Al2B4N5P (Cm), at 1 GPa by r2SCAN+rVV10 -> longest distance from Al to its first shell of neighbours 1.853 Å, change in volume -2.649 %
Ga2Al2GeO8 (Cm), +1.6% biaxial strain in the (001) plane by DFT (PBE) -> longest distance from Al to its first shell of neighbours 2.029 Å, strain normal to the (001) plane -0.982 %
Al2Mg3N4 (C2/c, #15), +1% equibiaxial strain in (100) by DFT (PBE) -> longest distance from Al to its first shell of neighbours 1.947 Å, strain normal to the (100) plane -1.138 %
Al6Sb5As (Pm, #6), under uniaxial strain of -1.5% in the [100] direction by DFT (PBEsol) -> longest distance from Al to its first shell of neighbours 2.682 Å, mean transverse strain 0.394 %
Al3Cu2 (Immm, #71), under uniaxial strain of -0.8% in the [100] direction by DFT (PBEsol) -> longest distance from Al to its first shell of neighbours 2.890 Å, mean transverse strain 0.331 %
Al5Cu3Co (P2/m, #10), at 2 gigapascals by DFT (PBEsol) -> longest distance from Al to its first shell of neighbours 2.918 Å, change in volume -1.822 %
Al4AsSb3 (Cmmm, #65), at 6 gigapascals by DFT (r2SCAN) -> longest distance from Al to its first shell of neighbours 3.358 Å, change in volume -7.632 %
alane (Pnnm, #58), -4.5% equibiaxial strain in (010) by DFT (PBEsol) -> longest distance from Al to its first shell of neighbours 1.792 Å, strain normal to the (010) plane 2.422 %
Al3ScO6 (Cm, #8), +2.4% equibiaxial strain in (100) by DFT (r2SCAN) -> longest distance from Al to its first shell of neighbours 2.096 Å, strain normal to the (100) plane -2.470 %
AlB2N3 (Amm2, #38) by rev-vdW-DF2 -> longest distance from Al to its first shell of neighbours 1.811 Å
AlIn3P4 (Amm2, #38), under uniaxial strain of -2% in the [010] direction by DFT (PBE) -> longest distance from Al to its first shell of neighbours 2.456 Å, mean transverse strain 0.526 %
GaAlB2N4 (Amm2, #38) by DFT (PBEsol) -> longest distance from Al to its first shell of neighbours 1.853 Å
Al3Mo4Sc2C3 (Cmcm, #63), +0.8% equibiaxial strain in (001) by DFT (PBE) -> longest distance from Al to its first shell of neighbours 2.814 Å, strain normal to the (001) plane -0.581 %
AlGaIn2SbAs3 (Cm, #8), under uniaxial strain of -1.5% in the [100] direction by DFT (PBEsol) -> longest distance from Al to its first shell of neighbours 2.546 Å, mean transverse strain 0.389 %
Al2NiCo (Cmmm, #65), +1% equibiaxial strain in (001) by DFT (PBEsol) -> longest distance from Al to its first shell of neighbours 2.944 Å, strain normal to the (001) plane -1.081 %
Al2InScN4 (P2/m, #10), -2% equibiaxial strain in (001) by DFT (PBE) -> longest distance from Al to its first shell of neighbours 2.101 Å, strain normal to the (001) plane 0.716 %
Al6CuRu5 (Cmmm, #65), under uniaxial strain of -1.2% in the [001] direction by DFT (PBEsol) -> longest distance from Al to its first shell of neighbours 3.123 Å, mean transverse strain 0.357 %
Mg3Al4 (C2/m), -1% biaxial strain in the (001) plane by DFT (LDA) -> longest distance from Al to its first shell of neighbours 3.020 Å, strain normal to the (001) plane 0.643 %
AlB2N2P (Cm, #8), under uniaxial strain of -0.5% in the [001] direction by PBE+D3(BJ) (remark: doubtful: the result may have an error that comes from the set-up or the analysis) -> longest distance from Al to its first shell of neighbours 1.873 Å
WMo2Al (Ama2), +1.2% uniaxial strain along [001] by DFT (r2SCAN) -> longest distance from Al to its first shell of neighbours 2.807 Å, mean transverse strain -0.333 %
GaAlIn3Y3N8 (Cm, #8), under uniaxial strain of -1.2% in the [001] direction by DFT (LDA) -> longest distance from Al to its first shell of neighbours 2.207 Å, mean transverse strain 0.356 %
CuAl2 (C2/m, #12), +1% equibiaxial strain in (001) by DFT (r2SCAN) -> longest distance from Al to its first shell of neighbours 2.875 Å, strain normal to the (001) plane -0.910 %
Al5Ti3 (Pmmm, #47), under uniaxial strain of -1% in the [100] direction by DFT (PBEsol) -> longest distance from Al to its first shell of neighbours 2.934 Å, mean transverse strain 0.293 %
Al2Mo3Nb3 (Pmm2, #25), under uniaxial strain of +0.8% in the [100] direction by DFT (r2SCAN) -> longest distance from Al to its first shell of neighbours 2.856 Å, mean transverse strain -0.190 %
AlB3N4 (Imm2) by PBE+D3(BJ) -> longest distance from Al to its first shell of neighbours 1.697 Å
Al2Ce2GeSi (Imm2, #44), under uniaxial strain of -2% in the [001] direction by DFT (PBE) -> longest distance from Al to its first shell of neighbours 2.458 Å, mean transverse strain 0.669 %
Al2Ga4PAs5 (Cm, #8), -1.5% equibiaxial strain in (100) by DFT (PBEsol) -> longest distance from Al to its first shell of neighbours 2.450 Å, strain normal to the (100) plane 0.757 %
GaAlCs2S4 (C2, #5), -1.2% equibiaxial strain in (001) by DFT (r2SCAN) -> longest distance from Al to its first shell of neighbours 2.258 Å, strain normal to the (001) plane 0.458 %
VAlAs2I2 (Amm2, #38), under uniaxial strain of -1.5% in the [100] direction by PBE+D3(BJ) -> longest distance from Al to its first shell of neighbours 2.550 Å, mean transverse strain 0.036 %
Al6TaNb (C2/m, #12), +1% equibiaxial strain in (001) by DFT (PBE) -> longest distance from Al to its first shell of neighbours 2.917 Å, strain normal to the (001) plane -0.545 %
Al4InAs4Sb (Imm2, #44), under uniaxial strain of -1.2% in the [100] direction by DFT (LDA) -> longest distance from Al to its first shell of neighbours 2.608 Å, mean transverse strain 0.321 %
Al2Zn3Ge3N8 (Cmm2, #35), +1.5% equibiaxial strain in (001) by DFT (PBEsol) -> longest distance from Al to its first shell of neighbours 2.012 Å, strain normal to the (001) plane -2.031 %